Compound	Symmetry	Functional	Remark	Result
GaRuO4	P2_1/c	r²SCAN	-	largest atomic moment 1.40 μB; magnetisation 0.00 T; lead of parallel spins over the best other order -157 meV per magnetic atom
NaSr7Ru2O12	R32	r²SCAN	-	largest atomic moment 1.34 μB; magnetisation 0.00 T; size of the spin polarisation at Fermi level 0.00 %; lead of parallel spins over the best other order -7 meV per magnetic atom
Cs8KAu4	I4/m	r²SCAN	the magnetic order is undecided	largest atomic moment 0.04 μB; magnetisation 0.02 T; size of the spin polarisation at Fermi level 1 %
TmCo2Ga3	Cmcm	r²SCAN	4f moments left out	largest atomic moment 0.79 μB; magnetisation 0.00 T; size of the spin polarisation at Fermi level 0.00 %; lead of parallel spins over the best other order -10 meV per magnetic atom